Calculated properties

Within r2SCAN, YScAg (I4mm) is found to have an electrons per atom (filled shells, Y 4d) of 2.2, a band centre from the Fermi level (filled shells, Y 4d) of -1.27 eV, an electrons per atom (filled shells, Sc 3d) of 1.8, a band centre from the Fermi level (filled shells, Sc 3d) of -1.11 eV, an electrons per atom (filled shells, Ag 4d) of 9.7 and a band centre from the Fermi level (filled shells, Ag 4d) of -5.20 eV.

Within r2SCAN, Sc2HfAuN (P4/mmm) is found to have an electrons per atom (filled shells, N 2p) of 4.2 and a band centre from the Fermi level (filled shells, N 2p) of -4.62 eV.

SrNiCuGa (R3m) was studied in r2SCAN, where its electrons per atom (filled shells, Ni 3d) equals 9.0, its band centre from the Fermi level (filled shells, Ni 3d) equals -1.63 eV, its electrons per atom (filled shells, Cu 3d) equals 9.7, its band centre from the Fermi level (filled shells, Cu 3d) equals -3.33 eV, its electrons per atom (filled shells, Ga 4s) equals 1.4 and its band centre from the Fermi level (filled shells, Ga 4s) equals -6.87 eV.

La<sub>4</sub>CoPt<sub>3</sub> (No. 25) was studied in r2SCAN, where its electrons per atom (filled shells, Co 3d) equals 7.9 and its band centre from the Fermi level (filled shells, Co 3d) equals -1.56 eV.

InGaTiF<sub>6</sub> (No. 5) was studied in r²SCAN+U, where its electrons per atom (filled shells, Ga 4p) equals 0.6, its band centre from the valence band top (filled shells, Ga 4p) equals -3.38 eV, its electrons per atom (filled shells, Ti 3d) equals 1.7, its band centre from the valence band top (filled shells, Ti 3d) equals -5.78 eV, its electrons per atom (filled shells, F 2p) equals 5.5 and its band centre from the valence band top (filled shells, F 2p) equals -4.73 eV.

Within r2SCAN, Mg<sub>2</sub>Pd<sub>3</sub>Zn<sub>3</sub> (No. 47) is found to have an electrons per atom (filled shells, Pd 4d) of 9.6, a band centre from the Fermi level (filled shells, Pd 4d) of -3.32 eV, an electrons per atom (filled shells, Zn 3d) of 10 and a band centre from the Fermi level (filled shells, Zn 3d) of -7.58 eV.

Ba<sub>3</sub>Pb<sub>2</sub>ThO<sub>9</sub> (No. 164) was studied in r2SCAN, where its electrons per atom (filled shells, Ba 5p) equals 5.9, its band centre from the valence band top (filled shells, Ba 5p) equals -11.44 eV, its electrons per atom (filled shells, Pb 6s) equals 0.9, its band centre from the valence band top (filled shells, Pb 6s) equals -6.89 eV, its electrons per atom (filled shells, Pb 6p) equals 0.9 and its band centre from the valence band top (filled shells, Pb 6p) equals -3.33 eV.

Within r²SCAN+rVV10, Ag2SbTe2 (P-1) is found to have an electrons per atom (filled shells, Te 5s) of 1.9, a band centre from the Fermi level (filled shells, Te 5s) of -11.53 eV, an electrons per atom (filled shells, Te 5p) of 4.5 and a band centre from the Fermi level (filled shells, Te 5p) of -2.98 eV.

Within r2SCAN, Zr<sub>5</sub>CN<sub>4</sub> (No. 166) is found to have an electrons per atom (filled shells, Zr 4d) of 2.5, a band centre from the Fermi level (filled shells, Zr 4d) of -4.19 eV, an electrons per atom (filled shells, C 2p) of 3.3, a band centre from the Fermi level (filled shells, C 2p) of -3.46 eV, an electrons per atom (filled shells, N 2p) of 4.2 and a band centre from the Fermi level (filled shells, N 2p) of -5.21 eV.

PrYbS3 (Cmcm) was studied in r2SCAN, where its electrons per atom (filled shells, Pr 5d) equals 1.7, its electrons per atom (filled shells, Yb 5d) equals 1.9, its electrons per atom (filled shells, Yb 4f) equals 13.3, its band centre from the Fermi level (filled shells, Yb 4f) equals -1.58 eV, its electrons per atom (filled shells, S 3p) equals 4.7 and its band centre from the Fermi level (filled shells, S 3p) equals -1.93 eV.

ZnCrPuO<sub>6</sub> (No. 163) was studied in r²SCAN+U, where its electrons per atom (filled shells, Zn 3d) equals 9.9, its band centre from the valence band top (filled shells, Zn 3d) equals -5.20 eV, its electrons per atom (filled shells, Cr 3d) equals 4.0, its band centre from the valence band top (filled shells, Cr 3d) equals -2.52 eV, its electrons per atom (filled shells, Pu 6d) equals 1.6 and its band centre from the valence band top (filled shells, Pu 6d) equals -4.62 eV.

Within r²SCAN+U, PuBrCl2 (Cc) is found to have an electrons per atom (filled shells, Pu 6d) of 1.7, an electrons per atom (filled shells, Pu 5f) of 5.2, a band centre from the valence band top (filled shells, Pu 5f) of -0.66 eV, an electrons per atom (filled shells, Br 4p) of 5.3, a band centre from the valence band top (filled shells, Br 4p) of -2.03 eV and an electrons per atom (filled shells, Cl 3p) of 5.3.